Computed values

Formula	Space group	Functional	Remark	Energy relative to the composition-weighted average of Be3La2P4 and Be3La2As4 in their P-6m2 forms [meV/atom]
Be3La2AsP3	P-6m2	DFT-PBE	doubtful: the cell and its end members may not have kept one structure	0.532